{"compound": "a-InGaZnO4 (cooling rate 270 K/ps)", "system": "In atom (bonded to 6 O; 2.75 Å from the defect) at interstitial H (charge -1; as a hydroxyl; nearest metals Ga at 2.5 Å, Zn at 2.6 Å, Zn at 2.7 Å, In at 2.7 Å and Zn at 2.8 Å)", "method": "LAK on r²SCAN geometries", "remark": "such values missed their lab check, which had only other elements; a learned potential made the glass; it may ionize in a larger cell; metals trap two of the electrons, and in HSE06 such forms are almost never as stable as charge +1; includes a lasting rearrangement of the glass", "C_Q(¹¹⁵In) [MHz]": 202}
{"compound": "amorphous In-Ga-Zn oxide (In:Ga:Zn = 2:1:1)", "system": "In atom (neighbours O at 2.05, 2.15, 2.20 and 2.20 Å; H at 1.80 Å; nearest metal In at 3.28 Å; 1.8 Å from the defect) at interstitial H (charge -1; as H on metal; nearest metals In at 1.8 Å, Ga at 2.4 Å, In at 2.6 Å, In at 3.2 Å and Zn at 3.4 Å)", "method": "HSE06 on r²SCAN geometries", "remark": "such values missed their lab check, which had only other elements; a learned potential made the glass; usually not the lowest form at this charge; includes a lasting rearrangement of the glass", "C_Q(¹¹⁵In) [MHz]": -244, "asymmetry parameter of the nuclear quadrupole interaction": 0.27}
{"compound": "amorphous In-Ga-O with In:Ga = 3:1", "system": "In atom (with a share of the trapped electrons; neighbours O at 2.06, 2.13, 2.23 and 2.27 Å; nearest metal In at 2.71 Å; 2.03 Å from the defect) at an O vacancy holding one H (charge -1; as H on metal; the missing O was bonded to 2 In and 1 Ga; nearest metals In at 2.0 Å, In at 2.0 Å, In at 3.4 Å, In at 3.4 Å and In at 3.5 Å)", "method": "DFT (r2SCAN)", "remark": "such values missed their lab check, which had only other elements; a learned potential made the glass; metals trap two of the electrons, and in HSE06 such forms are almost never as stable as charge +1", "C_Q(¹¹⁵In) [MHz]": 324, "asymmetry parameter of the nuclear quadrupole interaction": 0.83}
{"compound": "amorphous In-Ga-Zn-O (In:Ga:Zn = 5:1:6)", "system": "In atom (bonded to 5 O; 3.23 Å from the defect) at an O vacancy holding two H (charge +2; as one H on metal and a hydroxyl; the missing O was bonded to 1 In, 1 Ga and 1 Zn; nearest metals Zn at 1.7 Å, Ga at 2.0 Å, In at 2.8 Å, Zn at 3.3 Å and Zn at 3.3 Å)", "method": "LAK on r²SCAN geometries", "remark": "such values missed their lab check, which had only other elements; a learned potential made the glass", "C_Q(¹¹⁵In) [MHz]": 186}
{"compound": "amorphous form of In2O3", "system": "In atom (bonded to 6 O; 3.80 Å from the defect) at interstitial H (charge +1; as a hydroxyl; nearest metals In at 2.6 Å, In at 2.8 Å, In at 2.9 Å, In at 3.2 Å and In at 3.3 Å)", "method": "DFT (r2SCAN)", "remark": "such values missed their lab check, which had only other elements; a learned potential made the glass", "C_Q(¹¹⁵In) [MHz]": -137, "asymmetry parameter of the nuclear quadrupole interaction": 0.89}
{"compound": "amorphous In-Ga-Zn oxide (In:Ga:Zn = 1:1:2)", "system": "In atom (bonded to 5 O; 3.43 Å from the defect) at interstitial H (charge -1; as a hydroxyl; nearest metals Zn at 2.5 Å, Zn at 2.6 Å, Ga at 2.9 Å, In at 3.4 Å and Ga at 3.5 Å)", "method": "LAK on r²SCAN geometries", "remark": "such values missed their lab check, which had only other elements; a learned potential made the glass; metals trap two of the electrons, and in HSE06 such forms are almost never as stable as charge +1", "C_Q(¹¹⁵In) [MHz]": -149}
{"compound": "amorphous In-Ga-Zn-O (In:Ga:Zn = 3:1:2)", "system": "In atom (neighbours O at 2.15, 2.16, 2.20, 2.26 and 2.27 Å; H at 1.78 Å; nearest metal Ga at 3.13 Å; 1.78 Å from the defect) at interstitial H (charge -1; as H on metal; nearest metals In at 1.8 Å, Zn at 1.8 Å, In at 2.8 Å, Zn at 2.8 Å and Zn at 3.0 Å)", "method": "HSE06 on r²SCAN geometries", "remark": "such values missed their lab check, which had only other elements; a learned potential made the glass; usually not the lowest form at this charge; includes a lasting rearrangement of the glass", "C_Q(¹¹⁵In) [MHz]": -280, "asymmetry parameter of the nuclear quadrupole interaction": 0.47}
{"compound": "amorphous In-Ga-Zn-O (In:Ga:Zn = 5:1:3)", "system": "In atom (bonded to 5 O and 1 H; to 5 O without the defect; 2.29 Å from the defect) at an O vacancy holding one H (charge +1; as H on metal; the missing O was bonded to 3 In and 1 Ga; nearest metals Ga at 1.8 Å, In at 2.2 Å, In at 2.3 Å, In at 2.3 Å and In at 3.4 Å)", "method": "HSE06 on r²SCAN geometries", "remark": "such values missed their lab check, which had only other elements; a learned potential made the glass", "C_Q(¹¹⁵In) [MHz]": -310}
{"compound": "amorphous In-Ga-Zn-O (In:Ga:Zn = 4:1:1)", "system": "In atom (bonded to 5 O; 3.99 Å from the defect) at an O vacancy holding one H (charge -1; as H on metal; the missing O was bonded to 2 In, 1 Ga and 1 Zn; nearest metals Zn at 1.8 Å, In at 1.8 Å, Zn at 2.5 Å, In at 2.7 Å and In at 3.5 Å)", "method": "LAK on r²SCAN geometries", "remark": "such values missed their lab check, which had only other elements; a learned potential made the glass; it may ionize in a larger cell; metals trap two of the electrons, and in HSE06 such forms are almost never as stable as charge +1", "C_Q(¹¹⁵In) [MHz]": -255}
{"compound": "amorphous In-Ga-Zn-O (In:Ga:Zn = 10:1:1)", "system": "In atom (bonded to 6 O; 3.22 Å from the defect) at interstitial H (charge -1; as a hydroxyl; nearest metals In at 2.6 Å, Ga at 2.6 Å, Ga at 2.8 Å, In at 2.8 Å and In at 3.1 Å)", "method": "DFT (r2SCAN)", "remark": "such values missed their lab check, which had only other elements; a learned potential made the glass; it may ionize in a larger cell; metals trap two of the electrons, and in HSE06 such forms are almost never as stable as charge +1; includes a lasting rearrangement of the glass", "C_Q(¹¹⁵In) [MHz]": -236, "asymmetry parameter of the nuclear quadrupole interaction": 0.54}